| formula | symmetry | case | functional | result |
|---|---|---|---|---|
| Ga3Lu5 | P6_3/mcm | spin-paired calculation | DFT (r2SCAN) | ΔE_f -0.16 eV per atom |
| CaSe (100) [Fm-3m]/Si (110) [Fd-3m], lattice match 2 | - | - | r²SCAN+rVV10 | W_sep 0.582 J/m^2; shortest nearest-neighbor distance across the interface 2.45 Å; dipole potential step across the interface -1.99 eV |
| La2Hf2O7 (110) [Fd-3m]/Ba2ZnSb2 (110) [Ibam] heterojunction, lattice match 2 | - | - | r²SCAN+rVV10 with HSE06 band edges | valence band lineup (La2Hf2O7 measured from Ba2ZnSb2) -4.07 eV; conduction band lineup (La2Hf2O7 measured from Ba2ZnSb2) 1.22 eV |
| AlAs (110) [F-43m]/Cu2S (101) [P4_32_12] heterojunction, lattice match 2 | - | - | r²SCAN+rVV10 with HSE06 band edges | valence band lineup (AlAs measured from Cu2S) -0.0330 eV; conduction band lineup (AlAs measured from Cu2S) 0.630 eV |